Simulation summary

We ran r2SCAN, against HSE06's band edges on chromium substituting for yttrium in Y4Bi2O11 (C2) and found that its distance of the deepest charge transition level from the closer band edge is 0.74 eV.

When the Mg4Po3Se(103) surface (I-42m) is calculated with DFT (r2SCAN), the surface energy γ is 0.43 J/m^2.